formula & symmetry & case & theory & remark & result \\
\hline
S solute at the (10-11)[1-210] STGB in hcp Ru & - & occupying Ru lattice sites, 7.6 solutes per nm² & LAK + Landauer transport & the same calculation in r2SCAN missed its lab check on pure metals' clean boundaries; the solute changed the boundary's structure; may not be converged & specific resistance added to the clean boundary's 0.503 fΩ m²; specific resistance 0.791 fΩ m²; mean electron reflection probability 56.3 %; Landauer conductance per area 0.7114 ×10¹⁵ S/m² \\
HfI$_4$ adsorption complex on Si$_{0.5}$Ge$_{0.5}$(100)-(2x1) at an hydrogen coverage of one atom per dimer atom & - & non-dissociative adsorption, θ = 0.82 nm⁻² & r2SCAN+rVV10 & not checked against measurements; one random arrangement of the alloy & adsorption energy (negative if bound) -0.53 eV \\
low-density amorphous InGaZnO$_4$ (5.24 g/cm³) & - & O atom (bonded to 1 In, 1 Ga and 2 Zn; 2.36 Å from the defect) at an O vacancy (charge 0; the missing O was bonded to 2 Ga and 1 Zn; nearest metals Ga at 1.5 Å, Ga at 1.6 Å, Zn at 1.9 Å, Zn at 3.1 Å and Ga at 3.7 Å) & r²SCAN & such values missed their lab check; a learned potential made the glass & quadrupole coupling C_Q of ¹⁷O 3.27 MHz; field-gradient asymmetry η 0.40 \\
Sn-doped antipolar orthorhombic Pbca ZrO$_2$ with 12.5% of the cation sites occupied by Sn & - & relaxed lattice parameters and positions (zero stress), one Zr$_{28}$Sn$_4$O$_{64}$ SQS, no configurational averaging & r²SCAN & not checked against measurements & shortest edge of the pseudocubic cell 5.041 Å; middle edge of the pseudocubic cell 5.093 Å; longest edge of the pseudocubic cell 5.259 Å \\
SiH(GeH$_3$)$_2$-H + HF (Si-H cleavage in water, SiGe cluster model) & - & extra explicit waters: 3, etchant: 1 M, mechanism: associative & ωB97M-V/SMD//B3LYP-D4 & this method missed its lab check & electronic energy of the reactant complex relative to the separated reactants -23.4 kJ/mol; electronic energy of the first transition state relative to the separated reactants (Si-F forms and 2 H transfers) 27.9 kJ/mol; electronic energy of the intermediate relative to the separated reactants (adduct) 25.8 kJ/mol; electronic energy of the second transition state relative to the separated reactants (Si-H breaks and H transfer) 48.4 kJ/mol; electronic energy of the product complex relative to the separated reactants -59.2 kJ/mol \\
amorphous indium zinc oxide (In:Zn = 1:3 in atomic ratio) with interstitial hydrogen & - & realization no. 5 of the 153-atom cell & HSE06 (relaxed in HSE06) & a learned potential made the glass; not checked against measurements; the RPA puts such levels lower in energy & transition level below conduction band (+1/-1, between each charge's most stable site, counting only the hydride at -1) -1.20 eV; transition level below conduction band (+1/-1, between each charge's most stable site) -0.79 eV \\
polar orthorhombic hafnium dioxide & No. 29 & C$_{O}$–Mg$_{Hf}$, lowest-energy configuration for each charge state & r²SCAN & not checked against measurements & relaxation volume (charge +1, Fermi level at the valence band top) 1.6 Å³; relaxation volume (charge +1, Fermi level at the conduction band bottom) 3.4 Å³ \\
MnBr(CO)$_5$⁺ → CO⁺ + MnBr(CO)$_4$ (gas phase) & - & - & ωB97M-V//ωB97X-D3(BJ) & not checked against measurements; the double hybrid and the other functionals disagree; a ground state's spin is unsure & dissociation energy at 0 K 7.10 eV \\